crystal  symmetry  theory  mean distance between the niobium site and the 7 closest atoms [angstrom]
ZrNbSi2  P21/m  DFT-PBEsol  2.685
NbZrTi2Si4  Pm  DFT-PBEsol  2.650
ZrNbNi2  Pm  DFT-PBEsol  2.626
WNb3Si4  Pm  DFT-PBE  2.653